r2SCAN-L gives Sc3Co2Zn3 (P31m) a density of electronic states g(E) within roughly 0.4 eV on either side of the Fermi level of 0.809 states/eV per atom. DFT-r2SCAN predicts that MnSe (I4̄m2, #119) has a highest spin magnetic moment among all atomic sites of 4.382 μB.